Computed values

Q: What does GGA-PBE give for a freestanding sheet of TlBr?
A: The EA is 2.43 eV.

Task: estimate the PBE+D3(BJ) result for monoclinic ordered Hf0.75Zr0.25S2 in C2/m, monoclinic (+2% [001] uniaxial strain) (remark: doubtful).
Answer: effective mass of electrons 0.56 mₑ

Q: What does GGA-PBEsol give for rhombohedral NaMn3Fe2O8 in R3m, rhombohedral (P = 3 GPa)?
A: The N(E) within ~0.4 eV of EF is 0.537 states/eV per atom, the spin polarisation in the vicinity of the Fermi level is -95.09 % and the largest local magnetic moment (spin contribution) is 3.403 μB.

Q: What does PET-OMAD-S+D3(BJ) (machine-learned potential) give for monoclinic ordered Ga0.75Al0.25N in Pm, monoclinic (-1.2% [010] uniaxial strain)?
A: The E(ε) − E(0) is 1.380 meV/atom and the applied uniaxial stress (σ > 0 for tension) is -3.383 GPa.